* BaMg2Sn2 [P4/nmm]: r2SCAN meta-GGA intermediate-to-maximum principal plasma frequency ratio 1, fraction of incident solar radiation absorbed by a flat surface 52 %, visible light transmittance of a film 10 nm thick 20 %, plasmonic quality factor −ε_1/ε_2 at 633 nm 0.00, power reflection coefficient at 633 nm 50 %, polarised reflectance contrast ΔR at 633 nm 7 points
* KLuZnTe3 [Cmcm]: HSE06 hybrid DFT computed E_gap 2.1 eV
* orthorhombic Ag2SO4 [Fddd]: HSE06 hybrid DFT computed smallest valence-to-conduction band separation at the same k-point 3.30 eV
* gadolinium sulfide (GdS2) [P21/c, no. 14]: r2SCAN meta-GGA κ-weighted median phonon MFP (r2SCAN, BTE, 300 K) 20.5 nm, Γ_4ph/Γ_total of heat-carrying phonons at 300 K (r2SCAN, BTE) 5.0 %